PET-OMat-S (machine-learned potential) run on In2AlP2Sb (Cm) finished: lowest Γ-point phonon frequency excluding acoustic modes (imaginary reported as negative) = 51.71 1/cm, orientation-averaged phonon thermal conductivity at 300 K = 11.53 W/mK, mean κ_lat of the monoisotopic crystal at T = 300 K = 11.59 W/mK